Compound & System & Functional & Remark & Result \\
\hline
aqueous cleavage of the Si-O bond of Si(C(CH3)3)(OH)2-OSiH3 (a cluster model of a low-k film or a silane's monolayer) by water & extra explicit H2O: 3, medium: pure water, mechanism: associative & ωB97M-V/C-PCM//B3LYP-D4 & this method missed its lab check & complexation free energy at 25 °C (reactant complex minus separated reactants) 10.7 kJ mol⁻¹; ΔG of the adduct intermediate with respect to the separate reactants at 25 °C 125.5 kJ mol⁻¹; G(product complex) − G(separated reactants) at 25 °C 28.9 kJ mol⁻¹ \\
SiF3-NHSiF3 + HF reaction in water (Si–N bond breaking, silicon nitride cluster model) & associative pathway, 3 additional explicit waters, etchant concentration 1 mol/L & ωB97M-V/SMD//B3LYP-D4 & this method missed its lab check & complexation free energy at 25 °C (reactant complex minus separated reactants) 19.1 kJ mol⁻¹; G_rel of the 1st TS (Si–F formation with 2-fold H transfer, 25 °C, separated reactants as reference) 24.0 kJ mol⁻¹; free-energy difference at 25 °C (first intermediate, an adduct, minus separated reactants) -23.4 kJ mol⁻¹; ΔG(separated reactants → transition state 2) for forming the Si–O bond at 25 °C 5.8 kJ mol⁻¹; Gibbs free energy of the second intermediate (adduct) relative to the separated reactants at 25 °C 3.5 kJ mol⁻¹; relative Gibbs energy of intermediate 3 (adduct, 25 °C, separated reactants = 0) -41.2 kJ mol⁻¹ \\
the aqueous cleavage of the Si-C bond of Si(OH)3-CH3 (a cluster model of a low-k organosilicate) by F⁻ & 6 further explicit waters, etchant at 1 mol/L, associative path & ωB97M-V/C-PCM//B3LYP-D4 & this method missed its lab check & complexation free energy at 25 °C (reactant complex minus separated reactants) 4.2 kJ mol⁻¹; activation free energy from the separated reactants to the first transition state (Si–F bond formation) at 25 °C 49.0 kJ mol⁻¹; ΔG of the adduct intermediate with respect to the separate reactants at 25 °C 39.7 kJ mol⁻¹; ΔG of TS2 vs. separated reactants (Si–C cleavage + H transfer, 25 °C) 150.2 kJ mol⁻¹; G(product complex) − G(separated reactants) at 25 °C -79.2 kJ mol⁻¹ \\
reaction in which H2O2 keeps its own O–O bond while splitting the Zr–O bond of Zr(OSiH3)2(OH)–OSiH3 (a cluster model of zirconium silicate) in water & with 3 extra explicit water molecules and 1 M etchant, route where the new group first attaches to the metal & ωB97M-V/SMD//B3LYP-D4 & this method missed its lab check; includes the metal's uptake of water; the metal may hold too few waters; forms with a further bridge, which can be much lower, were left out & complexation free energy at 25 °C (reactant complex minus separated reactants) -26.1 kJ mol⁻¹; activation free energy from the separated reactants to the first transition state (Zr–O bond formation) at 25 °C 4.1 kJ mol⁻¹; ΔG(INT1) at 25 °C relative to separated reactants (scissile bond intact, incoming non-water ligand coordinated to the metal) -18.7 kJ mol⁻¹; Gibbs free energy of TS2 (2 H transfers) relative to the separated reactants at 25 °C 6.2 kJ mol⁻¹; second-intermediate free energy referenced to the free reactants (bond not yet broken, entering group other than water bonded to the metal, 25 °C) -18.2 kJ mol⁻¹; ΔG(TS3, 2 H transfers) vs. separated reactants at 25 °C -10.0 kJ mol⁻¹ \\
HF2⁻-induced Si–Si cleavage of SiH(SiH3)2-SiH3 in water (cluster model for Si) & associative pathway, 4 additional explicit waters, etchant concentration 1 mol/L & LC-ωPBE-D3(BJ)/SMD//B3LYP-D4 & this method missed its lab check & complexation free energy at 25 °C (reactant complex minus separated reactants) 23.4 kJ mol⁻¹; G_rel of the 1st TS (Si–F formation with 2-fold H transfer, 25 °C, separated reactants as reference) 76.4 kJ mol⁻¹; ΔG of the adduct intermediate with respect to the separate reactants at 25 °C 69.8 kJ mol⁻¹; free energy of the second transition state (Si–Si bond breaking, 2 hydrogen transfers) with respect to the isolated reactants at 25 °C 134.5 kJ mol⁻¹; G(product complex) − G(separated reactants) at 25 °C -32.2 kJ mol⁻¹ \\
cleavage of the Si–N bond in the silicon nitride model cluster Si(OH)2F-NHSiH3 by aqueous OH⁻ in the presence of N(CH3)4⁺ & 1 M pre-complexed etchant, +3 explicit H2O, associative route & ωB97M-V/C-PCM//B3LYP-D4 & this method missed its lab check & complexation free energy at 25 °C (reactant complex minus separated reactants) -37.2 kJ mol⁻¹; G_rel of the 1st TS (Si–O formation with 2-fold H transfer, 25 °C, separated reactants as reference) 9.3 kJ mol⁻¹; free-energy difference at 25 °C (first intermediate, an adduct, minus separated reactants) -33.9 kJ mol⁻¹; Gibbs free energy change from the isolated reactants to the second transition state (hydrogen transfer) at 25 °C 2.6 kJ mol⁻¹; Gibbs free energy of the second intermediate (adduct) relative to the separated reactants at 25 °C -4.5 kJ mol⁻¹; relative Gibbs energy of intermediate 3 (adduct, 25 °C, separated reactants = 0) -4.5 kJ mol⁻¹ \\
the aqueous cleavage of the Si-Ge bond of Si(OH)3-Ge(SiH3)3 (a cluster model of SiGe) by water & 3 further explicit waters, in pure water, associative path & LC-ωPBE-D3(BJ)/SMD//B3LYP-D4 & this method missed its lab check & complexation free energy at 25 °C (reactant complex minus separated reactants) 4.0 kJ mol⁻¹; free-energy difference at 25 °C (first intermediate, an adduct, minus separated reactants) 61.0 kJ mol⁻¹; ΔG(TS2, Si–Ge cleavage + H transfer) vs. separated reactants at 25 °C 69.0 kJ mol⁻¹; G(INT2) − G(separated reactants) at 25 °C (bond broken, new group on the center) 49.5 kJ mol⁻¹; G(product complex) − G(separated reactants) at 25 °C -60.6 kJ mol⁻¹ \\
Al–P oxidation by H2O2(aq) in AlP modeled as the AlCl2(H2O)-PH2 cluster & stepwise oxidation mechanism, 3 additional explicit waters, etchant concentration 1 mol/L & PBE0-D3(BJ)/SMD//B3LYP-D4 & this method missed its lab check; includes the metal's uptake of water; the metal may hold too few waters & complexation free energy at 25 °C (reactant complex minus separated reactants) 3.7 kJ mol⁻¹; ΔG‡(TS1) vs. separated reactants, 3 H transfers, 25 °C 26.8 kJ mol⁻¹; relative free energy of intermediate 1 from the separated reactants, bond intact and no new group except water on the metal, 25 °C -53.7 kJ mol⁻¹; ΔG(separated reactants → transition state 2) for forming the Al–O bond at 25 °C -27.1 kJ mol⁻¹; second-intermediate free energy referenced to the free reactants (bond not yet broken, entering group other than water bonded to the metal, 25 °C) -40.4 kJ mol⁻¹; ΔG(TS3, 2 H transfers) vs. separated reactants at 25 °C -21.8 kJ mol⁻¹ \\
aqueous-phase oxidation by H2O2 of the Si-H bond in silicon modeled as a Si(SiH3)3-H cluster & stepwise oxidation mechanism, 4 additional explicit waters, etchant concentration 1 mol/L & ωB97M-V/SMD//B3LYP-D4 & this method missed its lab check & complexation free energy at 25 °C (reactant complex minus separated reactants) 29.5 kJ mol⁻¹; Gibbs free energy of the first transition state (Si-O bond formation and H transfer) relative to the separated reactants at 25 °C 111.8 kJ mol⁻¹; ΔG of the adduct intermediate with respect to the separate reactants at 25 °C 106.3 kJ mol⁻¹; TS2 free energy at 25 °C referenced to infinitely separated reactants (H-O bond making, Si-H and O-O bond breaking) 145.9 kJ mol⁻¹; G(product complex) − G(separated reactants) at 25 °C -376.8 kJ mol⁻¹ \\
H3O⁺ attack on SiH(OH)2-SiH3 (a molecular model of silicon) in water with hydrolysis of the Si–Si bond & microsolvated by 3 additional H2O, c(etchant) = 1 mol/L, direct path without an adduct & r2SCAN-D4/SMD//B3LYP-D4 & this method missed its lab check; probably too high, as the hydronium must stay beside the bond & complexation free energy at 25 °C (reactant complex minus separated reactants) 22.2 kJ mol⁻¹; ΔG‡ relative to separated reactants (Si-O forming, Si-Si breaking, 3 H transfers, 25 °C) 135.7 kJ mol⁻¹; G(product complex) − G(separated reactants) at 25 °C -72.6 kJ mol⁻¹ \\
cleavage of the Al–N bond by aqueous HF2⁻ in the Al(NH2)2(NH3)-NHAl(NH2)2(NH3) cluster model of AlN & with 3 extra explicit water molecules and 1 M etchant, route where the new group first attaches to the metal & LC-ωPBE-D3(BJ)/SMD//B3LYP-D4 & this method missed its lab check; includes the metal's uptake of water; the metal may hold too few waters; forms with a further bridge, which can be much lower, were left out & complexation free energy at 25 °C (reactant complex minus separated reactants) -206.7 kJ mol⁻¹; activation free energy from the separated reactants to the first transition state (Al–F bond formation) at 25 °C -173.4 kJ mol⁻¹; Gibbs free energy of the intermediate (bond intact, new non-water ligand on the metal) relative to the separated reactants at 25 °C -209.0 kJ mol⁻¹; ΔG‡(TS2) with respect to the separated reactants for Al–N bond scission at 25 °C -160.8 kJ mol⁻¹; G(product complex) − G(separated reactants) at 25 °C -224.4 kJ mol⁻¹ \\
Si–O bond cleavage in Si(OSiH3)3-OSiH3 (SiO2 cluster model) by HO2⁻ in aqueous solution with the anion's O–O bond left intact & associative pathway, 3 additional explicit waters, etchant concentration 1 mol/L & LC-ωPBE-D3(BJ)/SMD//B3LYP-D4 & this method missed its lab check & complexation free energy at 25 °C (reactant complex minus separated reactants) 29.0 kJ mol⁻¹; activation free energy from the separated reactants to the first transition state (Si–O bond formation) at 25 °C 46.8 kJ mol⁻¹; ΔG of the adduct intermediate with respect to the separate reactants at 25 °C 10.1 kJ mol⁻¹; ΔG(TS2, Si–O cleavage + H transfer) vs. separated reactants at 25 °C 62.3 kJ mol⁻¹; G(product complex) − G(separated reactants) at 25 °C 28.0 kJ mol⁻¹ \\
Si–Ge oxidation by H2SO5(aq) in SiGe modeled as the SiH(OH)2-GeH3 cluster & 3 extra explicit H2O, preassociated etchant at 1 mol/L, multistep oxidation & ωB97M-V/C-PCM//B3LYP-D4 & this method missed its lab check & complexation free energy at 25 °C (reactant complex minus separated reactants) 13.3 kJ mol⁻¹; G_rel of the 1st TS (Si–O formation with 2-fold H transfer, 25 °C, separated reactants as reference) 48.0 kJ mol⁻¹; free-energy difference at 25 °C (first intermediate, an adduct, minus separated reactants) 54.3 kJ mol⁻¹; Gibbs free energy of the second intermediate (adduct) relative to the separated reactants at 25 °C 42.0 kJ mol⁻¹; ΔG_TS3 (relative to separated reactants, Ge-O formation, Si-Ge cleavage, O-O cleavage, H transfer, T = 25 °C) 85.7 kJ mol⁻¹; G(product complex) − G(separated reactants) at 25 °C -468.7 kJ mol⁻¹ \\
the aqueous cleavage of the Si-H bond of SiH(SiH3)(OH)-H (a cluster model of silicon) by F⁻ & 3 further explicit waters, etchant at 1 mol/L, associative path & PBE0-D3(BJ)/SMD//B3LYP-D4 & this method missed its lab check & complexation free energy at 25 °C (reactant complex minus separated reactants) 18.1 kJ mol⁻¹; ΔG of the adduct intermediate with respect to the separate reactants at 25 °C 35.8 kJ mol⁻¹; ΔG(TS2) vs. separated reactants (Si-H breaks, 2 H transfers, 25 °C) 76.4 kJ mol⁻¹; G(product complex) − G(separated reactants) at 25 °C -38.0 kJ mol⁻¹ \\
Si(CH3)(OH)2–OSiH3 + OH⁻(aq) (Si–O cleavage, low-k SiCOH cluster model) & +1 explicit H2O, [etchant] = 1 M, associative route & r2SCAN-D4/SMD//B3LYP-D4 & this method missed its lab check; with so few waters the separated reactants lie too high, so the etchant seems too reactive & complexation free energy at 25 °C (reactant complex minus separated reactants) -30.3 kJ mol⁻¹; Gibbs free energy of the first transition state (Si-O bond formation and H transfer) relative to the separated reactants at 25 °C 24.1 kJ mol⁻¹; ΔG of the adduct intermediate with respect to the separate reactants at 25 °C 1.8 kJ mol⁻¹; ΔG‡(TS2) with respect to the separated reactants for Si–O bond scission at 25 °C 5.4 kJ mol⁻¹; G(product complex) − G(separated reactants) at 25 °C -37.4 kJ mol⁻¹ \\
cleavage of the Ge–Si bond by aqueous NH2O⁻ in the GeH3-SiH3 cluster model of SiGe & microsolvated by 3 additional H2O, c(etchant) = 1 mol/L, direct path without an adduct & ωB97M-V/C-PCM//B3LYP-D4 & this method missed its lab check & complexation free energy at 25 °C (reactant complex minus separated reactants) 36.8 kJ mol⁻¹; ΔG of the intermediate vs. separated reactants (bond broken, new group bound to the center, 25 °C) 97.5 kJ mol⁻¹; Gibbs free energy change from the isolated reactants to the second transition state (hydrogen transfer) at 25 °C 118.5 kJ mol⁻¹; G(product complex) − G(separated reactants) at 25 °C 17.0 kJ mol⁻¹ \\